Calculated properties

A neutral missing oxygen atom in hexagonal GdH$_{3}$O$_{3}$ (28-atom supercell, referenced to the pure elements) was studied in r2SCAN meta-GGA (remark: doubtful: it includes the strain energy of another functional's geometry), where its formation energy equals 4.14 eV.